DFT results

- hydroxylated α-Al2O3(0001) surface with 15.3 bridging OH groups per nm², adsorbed product of the step Ru(chd)(CO)3 → Ru(chd)(CO)2* + CO (chd = 1,3-cyclohexadiene), adsorption density 0.73 nm⁻²: r2SCAN on r2SCAN+rVV10 geometries (remark: the product may have lower forms) adsorption-induced vacuum level shift ΔE_vac (relative to the surface without adsorbate) 0.42 eV
- bare β-Si3N4(0001), reacted SiCl4 (split into Cl3Si (on N and Si) and Cl (on Si)), coverage 0.67 per nm²: r2SCAN on r2SCAN+rVV10 geometries (remark: the surface is metastable, as it has a lower form; other products may be lower) adsorption-induced vacuum level shift ΔE_vac (relative to the surface without adsorbate) -0.28 eV
- Si(100)-(2×1) with every dimer capped by one NH2 and one H, the NH2 groups aligned on one side of the row, reacted ClF3 (split into Cl (on Si) and 3 × F (on Si)), adsorption density 0.85 nm⁻²: r2SCAN on r2SCAN+rVV10 geometries (remark: other products may be lower) adsorption-induced vacuum level shift ΔE_vac (relative to the surface without adsorbate) 0.29 eV
- amorphous SiO2 with 4.1 OH per nm², reacted AlHMe2 (split into C2H6Al (on O) and H (on Si)), coverage 0.69 per nm²: r2SCAN on r2SCAN+rVV10 geometries (remark: one small patch, and a learned potential made the glass; the surface is metastable, as it has a lower form; other products may be lower) adsorption-induced vacuum level shift ΔE_vac (relative to the surface without adsorbate) -0.12 eV